* orthorhombic Mg₃Cd₂O₅ [Immm], biaxially strained by +3% in the (001) plane, cell otherwise fixed: DFT-PBE harmonic average of the effective mass of holes over crystal directions 1.671 m_0
* PbSnF2Cl2 [P4mm]: DFT-PBEsol harmonic average of the effective mass of holes over crystal directions 1.192 m_0
* W2Mo2S7Se [Pm], -1% biaxial strain in the (001) plane: DFT (LDA) harmonic average of the effective mass of holes over crystal directions 0.769 m_0
* AlCl₃ (aluminum trichloride), two-dimensional crystal, in-plane strain: -1%, biaxial: DFT-PBE (remark: doubtful) harmonic average of the effective mass of holes over crystal directions 1.945 m_0
* rhombohedral Na₂CdSe₂O₆ [R3̄m]: DFT (LDA) harmonic average of the effective mass of holes over crystal directions 4.356 m_0
* tetragonal ScSr₂NbO₆ [P4/mmm]: DFT-r2SCAN (remark: doubtful) harmonic average of the effective mass of holes over crystal directions 1.467 m_0
* demicheleite-(Br) (bismuth sulfide bromide), uniaxial strain ε = +2.25% along [010]: DFT (LDA) harmonic average of the effective mass of holes over crystal directions 0.629 m_0, E(ε) − E(0) 1.878 meV atom⁻¹, uniaxial stress (tension positive) 1.014 GPa
* monoclinic LuScSi₂O₇ [C2]: DFT-r2SCAN harmonic average of the effective mass of holes over crystal directions 2.801 m_0
* trigonal InBN₂ [P3m1]: DFT-r2SCAN harmonic average of the effective mass of holes over crystal directions 0.428 m_0
* tetragonal YNbO₄ (yttrium niobate) [P4̄m2], under 4 GPa pressure: DFT (LDA) harmonic average of the effective mass of holes over crystal directions 1.272 m_0
* orthorhombic BaSrZr₂O₆ [Pmm2]: PW91 (remark: doubtful) harmonic average of the effective mass of holes over crystal directions 1.378 m_0
* trigonal Na₃LiS₄ [P3̄m1]: DFT (LDA) (remark: doubtful) harmonic average of the effective mass of holes over crystal directions 1.153 m_0
* monoclinic Bi₂TiMoO₈ [C2]: RPBE harmonic average of the effective mass of holes over crystal directions 1.153 m_0
* monoclinic KLaPdO₃ [C2/m], (010) biaxial strain, ε = -1.6%: DFT-PBE (remark: doubtful: the gap is so narrow that the bands may be inverted) harmonic average of the effective mass of holes over crystal directions 3.182 m_0
* 2H-SiC [P63mc], -0.5% uniaxial strain along [0001]: DFT-r2SCAN harmonic average of the effective mass of holes over crystal directions 0.768 m_0, E(ε) − E(0) 0.479 meV atom⁻¹, uniaxial stress (tension positive) -2.879 GPa; vs observed: unstrained SiC (6H, P63mc): hole mass = 1 m_e (single overall value)
* CdZnS2 [P-4m2]: DFT-PBEsol harmonic average of the effective mass of holes over crystal directions 0.328 m_0
* monoclinic LiAg₃I₄ [C2/m]: PW91 harmonic average of the effective mass of holes over crystal directions 0.538 m_0
* eitelite Na₂MgC₂O₆, under 5 GPa pressure: DFT-PBE (remark: doubtful) harmonic average of the effective mass of holes over crystal directions 6.220 m_0
* monoclinic MgZn₂O₃ [Cm], uniaxial strain ε = +2% along [010]: LAK harmonic average of the effective mass of holes over crystal directions 0.867 m_0
* cubic LaCaAlTiO₆ [F4̄3m]: DFT-PBEsol (remark: doubtful) harmonic average of the effective mass of holes over crystal directions 1.021 m_0
* trigonal SrBiSbO₆ [P312], under 20 GPa pressure: DFT-PBEsol harmonic average of the effective mass of holes over crystal directions 2.582 m_0
* In2Al2AsSb3 [Pmm2], -0.8% biaxial strain in the (100) plane: DFT-PBEsol harmonic average of the effective mass of holes over crystal directions 0.090 m_0, E(ε) − E(0) 1.209 meV atom⁻¹, average in-plane stress (tensile positive) -0.802 GPa
* orthorhombic HfSnO₄ [Cmmm]: AM05 harmonic average of the effective mass of holes over crystal directions 1.750 m_0
* Y2GeO5 [C2/c], -0.8% biaxial strain in the (001) plane: DFT-PBE (remark: doubtful) harmonic average of the effective mass of holes over crystal directions 1.880 m_0